Calculated properties

amorphous InGaZnO4 (a-InGaZnO4), In atom (bonded to 5 O; 2.62 Å from the defect) at an O vacancy holding two H (charge 0; as two H on metals; the missing O was bonded to 3 In and 1 Zn; nearest metals In at 1.8 Å, Zn at 2.0 Å, In at 2.2 Å, In at 2.6 Å and Ga at 3.5 Å)
functional: DFT (r2SCAN)
remark: such values missed their lab check, which had only other elements; a learned potential made the glass; includes a lasting rearrangement of the glass
¹¹⁵In NMR quadrupolar coupling parameter C_Q: -233 MHz
η_Q: 0.84